Calculated properties

When a sheet of CdMnCl4 (+2.4% biaxial strain in its plane) is calculated with DFT-r2SCAN, the net magnetic moment is 0.83 μB per atom.
We ran PBE+U on RbSrVO3 (Cmce, No. 64) and found that its net magnetic moment is 0.00 μB per atom.
When FeNiO2 (C2/m) (-2.25% uniaxial strain along [010], other dimensions held) is calculated with DFT-PBEsol, the net magnetic moment is 0.00 μB per atom.
When WTi3O8 (C222, No. 21) ((010) biaxial strain, ε = +3%) is calculated with DFT-PBEsol, the net magnetic moment is 0.05 μB per atom.
We ran DFT-PBEsol on Sr2RuNbO6 (I4/m) (+0.75% biaxial strain in the (001) plane) and found that its net magnetic moment is 0.10 μB per atom.
We ran DFT-PBE on Ba2FeTaO6 (P4/mmm, No. 123) (-2.4% uniaxial strain parallel to [100]) (remark: not the ground state) and found that its net magnetic moment is 0.41 μB per atom.
When layered Li2MnO3 (C2/m) is calculated with RPBE (remark: not the ground state), the net magnetic moment is 0.50 μB per atom.
When TiSi2 (Fm-3m, No. 225) is calculated with DFT-PBEsol, the net magnetic moment is 0.06 μB per atom.
When Sr2LaCr2O7 (I4mm, No. 107) is calculated with PBE+U, the net magnetic moment is 0.42 μB per atom.
When K2LiMnF6 (Fm-3m, No. 225) is calculated with PBE+U, the net magnetic moment is 0.40 μB per atom.
When Cr2S3 (R-3, No. 148) (in the unit cell of Cr2Se3) is calculated with AM05, the net magnetic moment is 0.00 μB per atom.
We ran DFT (LDA) on FeNbTe4 (P2/m, No. 10) (3 GPa) and found that its net magnetic moment is 0.12 μB per atom.
When SrMn2Sn2O7 (Cmcm) is calculated with PBE+U, the net magnetic moment is 0.00 μB per atom.
When MnFePtNi (Pmmm, No. 47) ((010) biaxial strain, ε = +3%) is calculated with DFT-PBEsol (remark: not the ground state), the net magnetic moment is 1.42 μB per atom.
When H4MnO2Cl2 (C2/m, No. 12) is calculated with HSEsol, the net magnetic moment is 0.56 μB per atom.
When FeIn2S4 (Fd-3m, No. 227) (+3.6% uniaxial strain parallel to [001]) is calculated with DFT-PBEsol, the net magnetic moment is 0.57 μB per atom.